First-principles data

At the RPBE on rescaled rev-vdW-DF2 geometries level, oxygen interstitial in the subsurface region of Ru(10-11) (oxygen overlayer of 15.1 atoms/nm² (10 per cell), most loosely bound atom at its most stable interstitial site 2.15–4.3 Å deep, others left adsorbed) (remark: the same calculation in rev-vdW-DF2 missed its lab check on pure metals) shows an energy relative to adsorbed O of 2.32 eV.